Computed values

Formula; System; Method; Remark; Energy barrier with respect to the adsorbed state [eV]
clean TiN(100); "reaction Ru(EtCp)(dmpd) → Ru(EtCp)* + dmpd* (Ru(EtCp)(dmpd) = (2,4-dimethylpentadienyl)(ethylcyclopentadienyl)ruthenium) at a full inhibitor layer of trimethoxy(propyl)silane (bound by Si(nPr)(OMe)3 → SiC5H13O2* + CH3O*; 1.7 per nm²), 1.78 nm² periodic slab model"; optB88-vdW//r2SCAN+rVV10; "not checked against measurements; a structure isn't fully relaxed; from a constrained structure, not a true saddle; its electronic state is in doubt"; 5.11